First-principles data

4H-SiC(0001), with one H on each top Si atom, after replacing 6.1 H per nm² by Cl, 0.98 nm² cell by r2SCAN+rVV10 (remark: on the hexagonally stacked one of this polytype's two terraces; this method missed its lab check on level shifts) -> shift of the vacuum level from the unmodified surface, relative to the potential deep in the slab 0.64 eV
nitrided SiO2/4H-SiC (polar faces), C atom (bonded to 1 H at 1.11 Å and 3 Si at 1.88 to 1.91 Å; bonded to the added H; 0.6 Å into the 4H-SiC from the interface at the Si face (0001) of 4H-SiC) at Al on Si's site with added H (charge 0; 1.5 Å into the 4H-SiC from the interface at the Si face (0001) of 4H-SiC) in a stack by r2SCAN ΔSCF on HSE06 geometries (remark: atoms' shifts narrowly missed their lab check; one small model of the interface) -> C 1s core-level shift relative to the same atom in the defect-free structure 0.31 eV
amorphous In-Ga-Zn oxide (In:Ga:Zn = 2:1:3), Zn atom (bonded to 4 O; 3.23 Å from the defect) at interstitial H (charge +1; as a hydroxyl; nearest metals In at 2.5 Å, In at 2.7 Å, In at 2.8 Å, Zn at 2.9 Å and Zn at 3.1 Å) by r2SCAN meta-GGA (remark: such values missed their lab check; a learned potential made the glass) -> ⁶⁷Zn quadrupole coupling C_Q (eQV_zz/h) 26.6 MHz, electric-field-gradient (EFG) asymmetry η 0.55
AlN, complex of C replacing N and Ga replacing Al (C(N)–Ga(Al)), minimum-energy configuration at every charge state by r2SCAN meta-GGA (remark: not checked against measurements) -> (+1/0) level relative to the valence band maximum 0.26 eV, pressure coefficient of ε(+1/0) − E_V -4 meV/GPa, linear pressure coefficient of E_CBM − ε(+1/0) 46 meV/GPa
F-covered α-quartz SiO2(0001) at 9.7 F nm⁻², etch step (*O)2SiF2 + Cl2(g) → (*O)SiClF2 + *OCl (Cl2 breaking the Si-O back bond), A = 1.44 nm² per surface cell by transition-state theory on HSE06-D3(BJ)//r2SCAN+rVV10 (remark: r2SCAN+rVV10 missed its lab check on barriers; a lower path may exist) -> log10 of the reaction rate per free site (s⁻¹) from the gas at 1 Torr and 25 °C -45.5, log10 of the reaction rate per free site (s⁻¹) from the gas at 1 Torr and 250 °C -25.1, log10 of the reaction rate per free site (s⁻¹) from the gas at 1 Torr and 600 °C -14.1, common logarithm of the elementary-step rate constant in s⁻¹ at 25 °C, referenced to the adsorbed state -38.6, common logarithm of the elementary-step rate constant in s⁻¹ at 250 °C, referenced to the adsorbed state -17.2
Ga dangling bond (backed by three N) with added NH2 near the interface of Al2SiO5 on GaN(0001), 0.8 Å deep in GaN, interface 1, Ga-face (0001) GaN/Al2SiO5 by HISS (remark: one site in one model; the site was built around H, so may be tight; a lower structure may be missing; the passivant also bonds to other atoms; not checked against measurements) -> E_bind (> 0 for bound) with respect to free NH2•, E_F at VBM(GaN) 1.77 eV
interstitial hydrogen close to the interface of o-HfO2(100) with amorphous SiO2, on the a-SiO2 side, 1.8 Å from interface 1, bonds: 1 O at charge +1, 1 Si at charge -1 by HSE06 hybrid DFT (remark: one site in one model) -> net spin magnetic moment in charge state -1 0.00 Bohr magnetons, minimum bond length at the H atom (H–Si bond), charge state -1 1.469 Å, intrinsic atomic orbital (IAO) partial charge of H in charge state -1 -0.17 e
a-In–Ga–Zn–O with cation ratio In:Ga:Zn = 3:2:1, O atom (of a hydroxyl; neighbours In at 2.20 Å (which has 6 O), In at 2.21 Å (5 O); H at 1.002 Å; 1.0 Å from the defect) at interstitial H (charge +1; as a hydroxyl; nearest metals In at 2.4 Å, In at 2.6 Å, Ga at 3.0 Å, In at 3.1 Å and In at 3.3 Å), 1 eV broadening, energies calibrated against the measured ZnO peak by r2SCAN with half a core hole (remark: not checked against measurements; a learned potential made the glass) -> maximum cross-section σ_max of the 1st of 2 O K-edge absorption peaks 0.97 Mb, X-ray absorption cross-section σ at the 2nd of 2 O K-edge peaks 1.31 Mb